HSE06 gives Bi₂Au₂K₂RbCs in Pm (remark: doubtful: it includes the strain energy of another functional's geometry) an energy of mixing from CsK3Au2Bi2 and CsRb3Au2Bi2 in the Pm structure of 5.132 meV/atom.